First-principles data

MoZr₃C₄ in No. 12, +3% uniaxial strain along [001]; DFT-PBEsol; cell volume per atom 12.2 Å³/atom